| Formula | Symmetry | Method | Remark | Result |
|---|---|---|---|---|
| epsilon-V4Ag2O11 | - | HSE06 + spin-orbit coupling | - | S_undoped(900 K) with DOS scattering -899 uV/K |
| CoB | Pnma | r2SCAN + spin-orbit coupling | The undoped crystal's own electrons and holes change the coefficient by 10 μV/K or more up to 10²¹ per cm³ at 300 K, up to 10²¹ at 600 K and up to 10²¹ at 900 K, and the second set's often at heavier doping and lower temperature too. Those values, of which some even have their sign reversed, hang on the overlap, and on giving electrons and holes the same relaxation time. r2SCAN can close a real gap. HSE06 gives these bands a gap of 0.11 eV | S_undoped(300 K) with DOS scattering -10 uV/K; S_undoped(600 K) with DOS scattering -42 uV/K; S_undoped(900 K) with DOS scattering -71 uV/K |